Computed values

monoclinic NiP2 (space group C2/c), on the r2SCAN structure
functional: G0W0 from HSE06
calculated E_g^dir: 1.00 eV
measured: band gap = 0.5 eV (monoclinic, polycrystal, thermal gap extrapolated to 0 K, resistivity vs temperature)

orthorhombic La-Ir compound La3Ir (space group Pnma)
functional: r2SCAN meta-GGA
Ir-site V_zz: 26.6 ×10²¹ V/m²
electric field gradient asymmetry η at the iridium nucleus: 0.10
absolute value of eQV_zz/h at the iridium nucleus: 525 MHz
highest Ir NQR frequency: 263 MHz

cubic Rb2LiEuI6 (rubidium lithium europium iodide) (space group Fm-3m)
functional: r2SCAN+U
Curie temperature: 8.4 K
mean-field estimate of the ordering temperature: 11 K
paramagnetic Curie temperature θ_p: 11 K
magnon energy bandwidth: 1.7 meV

LaV2O6(IO3) (space group Pbcm), Ni on V's site, site 4c at 0.47 0.25 0, in equilibrium with the phases into which the crystal would decompose
functional: r2SCAN with HSE06 band edges
ΔE_f(q = +1) with the Fermi energy at the VBM: 0.65 eV

tetragonal Zr-Au-Ga compound Zr2AuGa (space group P4/mmm)
functional: r2SCAN meta-GGA
Au-site V_zz: -17.0 ×10²¹ V/m²
electric field gradient asymmetry η at the gold nucleus: 0.00

InGaZnO4 glass, Nb_Zn, mean over sites
functional: r2SCAN meta-GGA
remark: the same calculation in HSE06 failed its lab check; a learned potential made the glass; only 1 of 6 sites gave a value
charge-state transition level (+1/+2) referenced to the VBM: 1.14 eV

cubic SrIrF6 (strontium iridium fluoride) (space group Fm-3m)
functional: r2SCAN meta-GGA
calculated fundamental gap including spin–orbit effects: 0.65 eV

Sr5AgZn2 (space group I4/mcm)
functional: r2SCAN meta-GGA
d_NN(Zn–Zn): 2.52 Å
Sr–Zn nearest-neighbor distance: 3.34 Å
Sr–Ag nearest-neighbor distance: 3.51 Å

Ca2MgWO6 (space group P21/c), Li on Mg's site
functional: r2SCAN with HSE06 band edges
charge-state transition level (0/+3) referenced to the VBM: 1.05 eV

tetragonal BiOI(001)/cubic SiGe(110) heterojunction
functional: r2SCAN+rVV10 with HSE06 band edges
remark: this method missed its lab check
barrier height for electrons going from SiGe to BiOI: -1.04 eV

monoclinic Pd-Pt-Au compound Pd2PtAu6 (space group C2/m)
functional: r2SCAN meta-GGA
Pt-site V_zz: -0.59 ×10²¹ V/m²
electric field gradient asymmetry η at the platinum nucleus: 0.74

monoclinic AgHfO(PO4) (space group C2/c)
functional: r2SCAN meta-GGA
r.m.s. amplitude of vibration of phosphorus parallel to the a axis at 298 K: 0.072 Å
RMS atomic displacement (P, b axis, 298 K): 0.065 Å
root-mean-square displacement of phosphorus along the c axis at 298 K: 0.085 Å
r.m.s. amplitude of vibration of oxygen parallel to the a axis at 298 K: 0.102 Å
RMS atomic displacement (O, b axis, 298 K): 0.092 Å
root-mean-square displacement of oxygen along the c axis at 298 K: 0.104 Å

tetragonal Cu2VS4 (copper vanadium sulfide) (space group P-42m)
functional: r2SCAN+rVV10
E_hull: 98 meV/atom
cohesive energy: 4.23 eV/atom
N(E_F): 0.58 per eV per atom
Sommerfeld constant without mass enhancement: 9.52 mJ/(mol K²)
crystal density: 3.55 g/cc

PbI2/In2Se3-up bilayer
functional: r2SCAN+rVV10 with HSE06 band edges
barrier height for electrons going from In2Se3-up to PbI2: 1.027 eV

LaAuGaAl2 (space group Imm2)
functional: r2SCAN meta-GGA
Au-site V_zz: -1.90 ×10²¹ V/m²
electric field gradient asymmetry η at the gold nucleus: 1

orthorhombic Ca-Co-In compound CaCo2In5 (space group Immm)
functional: r2SCAN meta-GGA
Ca–Co nearest-neighbor distance: 3.49 Å

ZrO2 glass, Co_i, mean over sites
functional: HSE06 hybrid DFT
remark: this method failed its lab check; a learned potential made the glass
charge-state transition level (+3/+4) referenced to the VBM: 0.85 eV
charge-state transition level (+3/+4) under the CBM: 4.36 eV

rhombohedral LiDySe2 (lithium dysprosium selenide) (space group R-3m)
functional: r2SCAN meta-GGA
effective mass of the hole polaron: 1.4 m₀

trigonal PdCrIrO6 (palladium chromium iridium oxide) (space group P-31c), 193Ir nuclear gamma resonance (NGR) spectrum
functional: r2SCAN meta-GGA
nuclear quadrupole splitting of Ir: 1.48 mm/s
Ir-site V_zz: 9.60 ×10²¹ V/m²
electric field gradient asymmetry η at the iridium nucleus: 0.00

GaAsP (P fraction 0.0625)–In0.4375Al0.25Ga0.3125P heterointerface on a (001) GaAs substrate
functional: HSE06 with spin–orbit coupling
barrier height for electrons going from GaAs0.9375P0.0625 to In0.4375Al0.25Ga0.3125P: 0.299 eV

La6CAs2 (space group P21/c)
functional: r2SCAN+rVV10
N(E_F): 0.57 per eV per atom
Sommerfeld constant without mass enhancement: 12.06 mJ/(mol K²)

orthorhombic gallium arsenate (GaAsO4) (space group C2221), at 300 K
functional: r2SCAN meta-GGA
phonon thermal conductivity in the a direction inside one 100 nm grain: 3.6 W/mK
lattice contribution to the thermal conductivity along b within one grain of size 100 nm: 3.7 W/mK
κ_L ∥ c (within one 100 nm grain): 6.2 W/mK

tetragonal RbCuCl2F (space group I4/mcm)
functional: r2SCAN meta-GGA
E_hull: 31 meV/atom

triclinic ZnInGaTeSe3 (space group P1)
functional: r2SCAN+rVV10
one-dimensional rms displacement of Zn atoms at 0 K: 0.050 Å
one-dimensional rms displacement of In atoms at 0 K: 0.042 Å
one-dimensional rms displacement of Ga atoms at 0 K: 0.045 Å
one-dimensional rms displacement of Te atoms at 0 K: 0.040 Å
one-dimensional rms displacement of Se atoms at 0 K: 0.045 Å

C12H11Cl2HgNO3 (space group P-1)
functional: r2SCAN+rVV10
absolute value of eQV_zz/h at the mercury nucleus: 364 MHz
highest Hg NQR frequency: 197 MHz

monoclinic Ni-Ir compound Ni5Ir (space group C2/m), 193Ir nuclear gamma resonance (NGR) spectrum
functional: r2SCAN meta-GGA
nuclear quadrupole splitting of Ir: -0.37 mm/s
Ir-site V_zz: -2.39 ×10²¹ V/m²
electric field gradient asymmetry η at the iridium nucleus: 0.10

hexagonal molybdenum trioxide (MoO3) (space group P63/m), Nb_Mo, in equilibrium with the phases into which the crystal would decompose
functional: r2SCAN with HSE06 band edges
ΔE_f(q = +3) with the Fermi energy at the VBM: -1.04 eV
ΔE_f(q = +2) with the Fermi energy at the VBM: -1.22 eV
ΔE_f(q = 0) with the Fermi energy at the VBM: 1.83 eV
ΔE_f(q = -1) with the Fermi energy at the VBM: 3.49 eV

hexagonal Sr3Ta6Si4O26 (space group P-62m), Ta_Si
functional: r2SCAN with HSE06 band edges
remark: further charges may be stable
charge-state transition level (0/+1) under the CBM: 0.18 eV

SbI3/BiOBr bilayer
functional: HSE06 with a spin-orbit shift
calculated E_g(BiOBr): 3.008 eV
calculated E_g(SbI3): 2.416 eV

trigonal MgRuIrO6 (magnesium ruthenium iridium oxide) (space group P-31c), 193Ir nuclear gamma resonance (NGR) spectrum
functional: r2SCAN meta-GGA
nuclear quadrupole splitting of Ir: 2.95 mm/s
Ir-site V_zz: 19.1 ×10²¹ V/m²
electric field gradient asymmetry η at the iridium nucleus: 0.00

triclinic Co-Ni-Ir compound Co5Ni4Ir (space group P1)
functional: r2SCAN meta-GGA
Ir-site V_zz: -4.84 ×10²¹ V/m²
electric field gradient asymmetry η at the iridium nucleus: 0.48
absolute value of eQV_zz/h at the iridium nucleus: 95.6 MHz
highest Ir NQR frequency: 49.6 MHz

orthorhombic Ba5NbN4F2 (space group Amm2)
functional: r2SCAN shifted to the HSE06 gap
long-wavelength limit of the optical refractive index n_∞: 2.53
high-frequency relative permittivity: 6.40
real part of the complex refractive index at 589 nm: 2.22
static electronic birefringence: 0.144
birefringence (λ = 589 nm): 0.384
direct absorption onset at α = 1 μm⁻¹: 1.17 eV